Simulation summary

GGA-PBEsol predicts that Ag3NbO4 (C2/c, monoclinic) has an average distance from Nb to its 4 nearest neighbors of 1.864 angstrom.